Simulation summary

1. Na₂Mg₆(CO₃)₇ (P6̄2c, No. 190): HSE06 (remark: the crystal is unstable) ΔE for CO₂ release 0.93 eV per molecule